DFT results

With r²SCAN+rVV10 and r²SCAN, we obtain for As2Se2S (space group C2/m) a frequency of the strongest Raman-active phonon of 50 1/cm, a percentage contribution of the strongest mode to the total integrated Raman intensity of 30, a scattering efficiency of the strongest Raman line of 88000 ×10⁻⁹ per cm per sr, a total Raman efficiency S<sub>tot</sub> of 290000 ×10⁻⁹ per cm per sr and a mean ε<sub>∞</sub> of 14.41.
With r2SCAN, we obtain for Nd<sub>2</sub>O<sub>2</sub>Se (space group P-3m1, no. 164) a band center of the strongest IR absorption of 331 1/cm, a highest infrared intensity among the vibrational modes of 2123 km/mol, an IR intensity summed over all modes of 3733 km/mol and a largest ω<sub>LO</sub> among the polar modes of 534 1/cm.
With r2SCAN, we obtain for SrSnSiO<sub>5</sub> (space group C2/c, no. 15) (calculated at 600 K) a phonon thermal conductivity (κ<sub>ph</sub>) of 1.7 W/(m·K), a k<sub>L</sub> (no isotope scattering) of 1.7 W/(m·K), a κ<sub>L</sub> at 100 nm grain size of 1.5 W/(m·K), a lattice thermal diffusivity (D<sub>lat</sub>) of 0.57 mm²/s, an isochoric heat capacity per unit volume of 2.88 MJ/(m³ K) and a heat-capacity-weighted relative anharmonic linewidth (% of phonon frequency) of 6.5.
Calculations on Sr2Zn17 (space group R-3m) with r2SCAN yield a volume per atom of 16.5 Å^3/atom.